Within DFT (PBEsol), ε-FeSi (P2_13) (+3% strain along the [110] axis, no transverse cell relaxation) is found to have an energy relative to the unstrained structure of 12.24 meV/atom and a uniaxial normal stress (compression negative) of 11.89 GPa.
GaIn3Se4 (R3m) (biaxially strained by -1% in the (0001) plane) was studied in PET-MAD-S 1.6+D3(BJ) (machine-learned potential), where its energy relative to the unstrained structure equals 1.776 meV/atom and its ⟨σ_∥⟩ (tension positive) equals -1.002 GPa.
AuRbSe (Cmcm) (biaxially strained by -1% in the (001) plane) was studied in DFT (PBEsol), where its energy relative to the unstrained structure equals 0.634 meV/atom and its ⟨σ_∥⟩ (tension positive) equals -0.304 GPa.
Mo14NbTi (Cmmm) (+3% strain along the [001] axis, no transverse cell relaxation) was studied in r2SCAN meta-GGA (remark: doubtful), where its energy relative to the unstrained structure equals 16.17 meV/atom.
Zn5Hg3S6Se2 (P3m1) (biaxially strained by +1.6% in the (0001) plane) was studied in MACE-MPA-0 (machine-learned potential), where its energy relative to the unstrained structure equals 3.314 meV/atom and its ⟨σ_∥⟩ (tension positive) equals 1.391 GPa.
ZnPd2Pt5 (I4/mmm) (under biaxial strain of +2.4% in the (100) plane, other dimensions fixed) was studied in PET-OMAD-S (machine-learned potential), where its energy relative to the unstrained structure equals 23.63 meV/atom and its ⟨σ_∥⟩ (tension positive) equals 10.13 GPa.
V2NiCoSb4 (P-3m1) (biaxially strained by +0.75% in the (0001) plane) was studied in r2SCAN meta-GGA, where its energy relative to the unstrained structure equals 0.932 meV/atom and its ⟨σ_∥⟩ (tension positive) equals 1.097 GPa.
Within r²SCAN+D3(BJ), C28H16N2 (C2/c) (+1.2% shear, axes [010] and [001]) is found to have an energy relative to the unstrained structure of 0.015 meV/atom and a σ_shear of -0.003 GPa.
Within PET-MAD-S 1.6 (machine-learned potential), LaCaSe2 (P4/mmm) (biaxially strained by -0.75% in the (001) plane) is found to have an energy relative to the unstrained structure of 1.705 meV/atom and a ⟨σ_∥⟩ (tension positive) of -1.359 GPa.
TaSiGe (P3_112) (uniaxially strained by -1.6% along [0001]) was studied in PET-OMAD-S (machine-learned potential), where its energy relative to the unstrained structure equals 3.982 meV/atom and its uniaxial normal stress (compression negative) equals -5.361 GPa.
C3Si7 (Cm) (biaxially strained by +0.8% in the (001) plane) was studied in PET-OMat-S (machine-learned potential), where its energy relative to the unstrained structure equals 1.310 meV/atom and its ⟨σ_∥⟩ (tension positive) equals 1.954 GPa.
Mg2C (Fm-3m) (uniaxially strained by -1% along [111]) was studied in DFT (PBEsol), where its energy relative to the unstrained structure equals 0.630 meV/atom and its uniaxial normal stress (compression negative) equals -1.516 GPa.
Within CHGNet 0.3.0 (machine-learned potential), IrCaNaH6 (P4/nmm) (biaxially strained by +1.6% in the (001) plane) is found to have an energy relative to the unstrained structure of 0.917 meV/atom and a ⟨σ_∥⟩ (tension positive) of 0.860 GPa.
SiSn (P-3m1) (uniaxially strained by +1% along [11-20]) was studied in r2SCAN meta-GGA, where its energy relative to the unstrained structure equals 0.922 meV/atom and its uniaxial normal stress (compression negative) equals 1.089 GPa.
Within SevenNet-l3i5 (machine-learned potential), Ga5N3P2 (R3m) (biaxially strained by +1.5% in the (0001) plane) is found to have an energy relative to the unstrained structure of 3.284 meV/atom and a ⟨σ_∥⟩ (tension positive) of 2.319 GPa.
TiK2N2 (P-3m1) (biaxially strained by +1.2% in the (0001) plane) was studied in PET-OMat-S (machine-learned potential), where its energy relative to the unstrained structure equals 2.830 meV/atom and its ⟨σ_∥⟩ (tension positive) equals 1.936 GPa.
Within rev-vdW-DF2, PdSBr (C2/m) (biaxially strained by +3% in the (001) plane) is found to have an energy relative to the unstrained structure of 8.256 meV/atom and a ⟨σ_∥⟩ (tension positive) of 1.910 GPa.
Within PET-OMat-S (machine-learned potential), Ta5Mn4Ir (P4/mmm) (-1.2% uniaxial strain along [110]) is found to have an energy relative to the unstrained structure of 1.434 meV/atom and a uniaxial normal stress (compression negative) of -2.537 GPa.
Al4CuCo2Ru (I4/mmm) (biaxially strained by +0.75% in the (001) plane) was studied in PET-OMat-S (machine-learned potential), where its energy relative to the unstrained structure equals 0.794 meV/atom and its ⟨σ_∥⟩ (tension positive) equals 1.338 GPa.
AlIn3Sc2N6 (P3m1) (biaxially strained by +3.6% in the (0001) plane) was studied in PET-MAD-S 1.6 (machine-learned potential), where its energy relative to the unstrained structure equals 40.32 meV/atom and its ⟨σ_∥⟩ (tension positive) equals 14.79 GPa.
Zn4Pt5Co (P4/mmm) (biaxially strained by +0.5% in the (001) plane) was studied in SevenNet-0 (machine-learned potential), where its energy relative to the unstrained structure equals 0.313 meV/atom and its ⟨σ_∥⟩ (tension positive) equals 0.652 GPa.
Within MACE-MPA-0 (machine-learned potential), Ca5Ir3S12 (P-62m) (+1.6% uniaxial strain along [1-100]) is found to have an energy relative to the unstrained structure of 0.701 meV/atom and a uniaxial normal stress (compression negative) of 0.675 GPa.
Ga3BP2Sb2 (Cm) (+3% shear, axes [100] and [010]) was studied in SevenNet-l3i5 (machine-learned potential), where its energy relative to the unstrained structure equals 1.918 meV/atom and its σ_shear equals 0.929 GPa.
Pb6S2SeTe3 (Pmmm) (+0.75% biaxial strain in the (001) plane) was studied in DFT (PBEsol), where its energy relative to the unstrained structure equals 0.997 meV/atom and its ⟨σ_∥⟩ (tension positive) equals 0.674 GPa.
MoZr4N4 (I4/m) (under biaxial strain of +1.5% in the (001) plane, other dimensions fixed) was studied in PET-MAD-S 1.6 (machine-learned potential), where its energy relative to the unstrained structure equals 9.410 meV/atom and its ⟨σ_∥⟩ (tension positive) equals 7.592 GPa.
Within r2SCAN meta-GGA, Hf3ZrPd4Ge4 (Pm) (+1% biaxial strain in the (001) plane, other dimensions held) is found to have an energy relative to the unstrained structure of 3.807 meV/atom and a ⟨σ_∥⟩ (tension positive) of 3.529 GPa.
inverse Heusler CoMn2Ge (uniaxially strained by +1.2% along [110]) was studied in MACE-MPA-0 (machine-learned potential), where its energy relative to the unstrained structure equals 1.147 meV/atom and its uniaxial normal stress (compression negative) equals 2.581 GPa.
Sc4C3 (I-43d) (biaxially strained by -0.8% in the (110) plane) was studied in r2SCAN meta-GGA, where its energy relative to the unstrained structure equals 1.366 meV/atom and its ⟨σ_∥⟩ (tension positive) equals -1.931 GPa.
UH2O4 (Cmce) (+3% biaxial strain in the (100) plane) was studied in SevenNet-l3i5 (machine-learned potential), where its energy relative to the unstrained structure equals 4.386 meV/atom and its ⟨σ_∥⟩ (tension positive) equals 1.795 GPa.
InLa2O2 (I4/mmm) (under biaxial strain of +1.6% in the (001) plane, other dimensions fixed) was studied in r2SCAN meta-GGA, where its energy relative to the unstrained structure equals 5.335 meV/atom and its ⟨σ_∥⟩ (tension positive) equals 2.040 GPa.
Within PET-OMat-S (machine-learned potential), a sheet of WS2 (-0.5% biaxial strain in its plane) is found to have an energy relative to the unstrained structure of 0.766 meV/atom and an average in-plane stress (tensile positive) of -0.842 N/m.
Within r2SCAN meta-GGA, ThCr2Si2-type Cu2BaS2 (+1.5% strain along the [110] axis, no transverse cell relaxation) is found to have an energy relative to the unstrained structure of 1.172 meV/atom and a uniaxial normal stress (compression negative) of 1.490 GPa.